Calculated properties

Within DFT-HSE06, a sheet of Sc2Sb6SeSTe10 (remark: doubtful: the step to a band edge, which was taken from another method's bands, may not hold here) is found to have a theoretical bandgap of 1.12 eV.

Within DFT (LDA), the In2AlAs3(11-20) surface (P3m1) (t_film = 4.3 Å) is found to have a theoretical bandgap of 1.59 eV.

Within LAK, the zinc-blende InSb(110) surface (F-43m) (t_film = 6.9 Å) is found to have a theoretical bandgap of 0.47 eV. As measured, bulk InSb (F-43m) has a band gap of 0.17 eV (298 K).

the LiAgF4(001) surface (P2_1/c) (t_film = 4.0 Å) was studied in HSE06@PBE, where its theoretical bandgap equals 3.75 eV.